{"formula": "Au2AgIn2", "sg": "Pmmn", "case": "neutral In vacancy (10-fold site), 30-atom cell", "xc": "BEEF-vdW", "DOS within ~0.4 eV of E_F [states/eV per atom]": 0.341}
{"formula": "monoclinic Ru3Co5Ni2", "sg": "Cm, No. 8", "xc": "r2SCAN", "DOS within ~0.4 eV of E_F [states/eV per atom]": 1.020, "spin polarisation of the electronic states near the Fermi level [%]": -17.88, "maximum local spin moment [μB]": 1.882}
{"formula": "L12 TaRh3", "case": "Cr-on-Ta substitution (Cr_Ta), substitution level 1/8", "xc": "HSE06", "DOS within ~0.4 eV of E_F [states/eV per atom]": 0.420, "spin polarisation of the electronic states near the Fermi level [%]": 6.42}
{"formula": "Mg4Pd3Au", "sg": "R-3m", "xc": "HISS", "DOS within ~0.4 eV of E_F [states/eV per atom]": 0.284}
{"formula": "cubic AuAgSb", "sg": "F-43m, No. 216", "case": "neutral Sb-on-Au antisite (Sb_Au), 24-site supercell", "xc": "HSE06", "DOS within ~0.4 eV of E_F [states/eV per atom]": 0.300}
{"formula": "TiTaCo3Cu", "sg": "R3m", "xc": "AM05", "DOS within ~0.4 eV of E_F [states/eV per atom]": 1.349}
{"formula": "tetragonal cupric oxide", "sg": "P4/nmm, No. 129", "xc": "LDA", "DOS within ~0.4 eV of E_F [states/eV per atom]": 0.513}
{"formula": "cubic Mo3As", "sg": "Pm-3n, No. 223", "xc": "HSE06", "DOS within ~0.4 eV of E_F [states/eV per atom]": 0.409}
{"formula": "InSn3Te4", "sg": "P4/mmm", "case": "neutral Te vacancy (next to 6 Sn), 32-atom cell", "xc": "rev-vdW-DF2", "DOS within ~0.4 eV of E_F [states/eV per atom]": 0.295}
{"formula": "Pd2AuSi4", "sg": "R-3m", "xc": "HISS", "DOS within ~0.4 eV of E_F [states/eV per atom]": 0.243}
{"formula": "rhombohedral BaNi4O8", "sg": "R-3m, No. 166", "case": "Sn-on-Ni substitution (Sn_Ni) (site 1 of 2), substitution level 1/8", "xc": "r2SCAN", "remark": "doubtful: the cells may differ in a second way, such as a distortion that only some of them made, so their differences needn't come from the stated change", "DOS within ~0.4 eV of E_F [states/eV per atom]": 0.312, "spin polarisation of the electronic states near the Fermi level [%]": 81.89}
{"formula": "Zr3Ta2C5", "sg": "C2/m", "case": "Hf substituting for Ta, 1 in 6", "xc": "r2SCAN", "DOS within ~0.4 eV of E_F [states/eV per atom]": 0.228}
{"formula": "cubic Ir7Co", "sg": "Fm-3m, No. 225", "case": "Al-on-Co substitution (Al_Co), substitution level 1/4", "xc": "PBEsol", "DOS within ~0.4 eV of E_F [states/eV per atom]": 0.975, "spin polarisation of the electronic states near the Fermi level [%]": 2.44, "net spin magnetization integrated over the cell [μB]": 8.462, "maximum local spin moment [μB]": 1.833}
{"formula": "Y3NbRu4", "sg": "P4/mmm", "case": "neutral Ru-on-Nb antisite, 32-atom cell", "xc": "r2SCAN", "DOS within ~0.4 eV of E_F [states/eV per atom]": 0.630}
{"formula": "La2TaIr3Si4", "sg": "P-4m2", "case": "W substituting for Ta, 1 in 4", "xc": "HSE06", "DOS within ~0.4 eV of E_F [states/eV per atom]": 0.475}
{"formula": "orthorhombic Ti4Fe2Ir4Pd2ZnGa3", "sg": "Fmm2, No. 42", "xc": "v2-sregTM", "DOS within ~0.4 eV of E_F [states/eV per atom]": 0.348, "spin polarisation of the electronic states near the Fermi level [%]": 17.61, "maximum local spin moment [μB]": 0.838}
{"formula": "monoclinic Au3F8", "sg": "P21/c, No. 14", "xc": "HISS", "DOS within ~0.4 eV of E_F [states/eV per atom]": 0.255}
{"formula": "tetragonal Nb3In", "sg": "P4/mmm, No. 123", "case": "Hg-on-In substitution (Hg_In), substitution level 1/8", "xc": "HSE06", "DOS within ~0.4 eV of E_F [states/eV per atom]": 0.461}
{"formula": "tetragonal LaAg3Al", "sg": "I4mm, No. 107", "case": "In-on-Al substitution (In_Al), substitution level 1/5", "xc": "optB88-vdW", "DOS within ~0.4 eV of E_F [states/eV per atom]": 0.724}
{"formula": "tetragonal Hf2Co6B", "sg": "P4/mmm, No. 123", "case": "neutral Co-on-Hf antisite (Co_Hf), 36-site supercell", "xc": "HISS", "remark": "doubtful: the cells may be in different spin or electronic states, so their differences needn't come from the stated change", "DOS within ~0.4 eV of E_F [states/eV per atom]": 0.238, "spin polarisation of the electronic states near the Fermi level [%]": 30.59, "net spin magnetization integrated over the cell [μB]": 33.33, "maximum local spin moment [μB]": 2.373}
{"formula": "orthorhombic Ti3TaMo8", "sg": "Immm, No. 71", "case": "Cr-on-Mo substitution (Cr_Mo) (next to 9 Mo, 2 Ta and 3 Ti), substitution level 1/24", "xc": "r2SCAN", "DOS within ~0.4 eV of E_F [states/eV per atom]": 0.750}
{"formula": "tetragonal Ti8Al", "sg": "I4/mmm, No. 139", "case": "Ta-on-Ti substitution (Ta_Ti) (next to 2 Al and 10 Ti), substitution level 1/24", "xc": "PBEsol", "DOS within ~0.4 eV of E_F [states/eV per atom]": 1.311}
{"formula": "YSc2Pd4In", "sg": "R-3m", "xc": "r2SCAN+rVV10", "DOS within ~0.4 eV of E_F [states/eV per atom]": 0.559}
{"formula": "cubic Zr3Zn3N", "sg": "Fd-3m, No. 227", "case": "O-on-N substitution (O_N), substitution level 1/4", "xc": "HSE06", "remark": "doubtful: the average over energy may be far from the value at the Fermi level itself, and can even change the other way", "DOS within ~0.4 eV of E_F [states/eV per atom]": 0.520}